r²SCANh predicts that LaAuO2 (R-3m) has a formation energy of -2.39 eV per atom.

anisotropic Eliashberg theory in r²SCAN predicts that rock-salt niobium carbide has a superconducting temperature by anisotropic Eliashberg theory in r2SCAN of 16.8 K. In the lab, it shows a superconducting temperature of 10.3 K.

a learned potential, harmonic, on a structure that the potential relaxed and DFT didn't gives Na3C4S (Immm, orthorhombic) a lowest optical phonon at Γ (negative if imaginary) by a learned potential of 31 cm⁻¹, a highest phonon at Γ without the LO shift by a learned potential of 1383 cm⁻¹, a lowest phonon among the waves that double the cell (negative if imaginary) by a learned potential of 14 cm⁻¹, a most imaginary phonon (negative, or 0 if there is none) by a learned potential of 0 cm⁻¹, a top of the phonon spectrum by a learned potential of 1480 cm⁻¹ and a mean phonon frequency by a learned potential of 501 cm⁻¹.

DFT-r2SCAN predicts that InS (indium monosulfide) (R-3m, rhombohedral) has a bulk modulus of 52 GPa.

DFT-r2SCAN gives the gallium aluminum nitride GaAl3N4 (Pm, monoclinic) a volume of 10.7 Å³ per atom.

r²SCAN, with independent particles predicts that W4Re3CN2 (P-6m2) has a film's extinction coefficient k at 365 nm of 2.41 and a film's refractive index n at 365 nm of 3.97.

a learned potential, at 300 K with vibrations, on a structure that the potential relaxed and DFT didn't gives the magnesium titanium tantalum oxide Mg2TiTaO6 (P1, triclinic) a volume at 300 K with vibrations by a learned potential of 10.82 Å³ per atom.

r²SCAN+rVV10 predicts that the barium bismuth oxide Ba2BiO (Fd-3m, cubic) has a bulk modulus of 44 GPa.

r²SCAN+U predicts that Mn4Ti3Ge2O18 (C2/m, monoclinic) has a largest atomic moment of 2.66 μB, a magnetisation of 0.00 T and a lead of parallel spins over the best other order of -2 meV per magnetic atom.

r²SCAN+rVV10 gives Ga2O2NCl5 (P-1, triclinic) a net magnetic moment of 0.00 μB per atom.

r²SCAN+U predicts that the (100) surface of TaMoO4 (Cmmm) has an ionization potential of 5.58 eV.

HSEsol predicts that the thallium mercury aluminum chloride Tl2Hg4AlCl9 (P-1, triclinic) has a computed least direct gap of 4.15 eV, a computed band gap with spin-orbit coupling of 3.89 eV, a density of 5.00 g/cm³ and an energy above competing phases of 26 meV/atom.

the Bethe-Salpeter equation (on r²SCAN's bands) predicts that K2MoO4 (potassium molybdate) (C2/m, monoclinic) (gap: G0W0) has a binding energy of the lowest singlet exciton by the Bethe-Salpeter equation of 3.039 eV, a height of the first bright exciton above the lowest singlet of 362 meV, a separation of the lowest singlet from the first that isn't dark of 362 meV, a total oscillator strength of the first bright exciton of 0.10 per nm³, a best-polarised oscillator strength of the first bright exciton of 0.3 per nm³ and a height of the lowest singlet exciton above the lowest triplet of 417.2 meV.

Boltzmann equation in the hybrid HSE06, with Cu's mass set to 8 predicts that the yttrium copper oxide YCuO2 (Pnnm, orthorhombic) (temperature: 300, mass of: Cu, mass: 8.0) has a share of the lattice thermal conductivity that is tunnelling between modes at 300 K by the Boltzmann equation in HSE06, with one element's mass changed of 3.85 %, a share of the heat-carrying phonons' scattering that is by four-phonon collisions at 300 K by the Boltzmann equation in HSE06, with one element's mass changed of 10.3 %, a free path beyond which half of the heat is carried at 300 K by the Boltzmann equation in HSE06, with one element's mass changed of 12.6 nm, a lattice thermal conductivity along a at 300 K by the Boltzmann equation in HSE06, with one element's mass changed of 4.64 W/(m K), a lattice thermal conductivity along b at 300 K by the Boltzmann equation in HSE06, with one element's mass changed of 5.49 W/(m K) and a lattice thermal conductivity along c at 300 K by the Boltzmann equation in HSE06, with one element's mass changed of 7.55 W/(m K).

DFT-r2SCAN predicts that the copper aluminum germanide Cu9Al3Ge (P-42m, tetragonal) has a formation energy of -0.15 eV per atom.

DFT-r2SCAN gives La2BeSiO6 (Fm-3m, cubic) a bulk modulus of 213 GPa.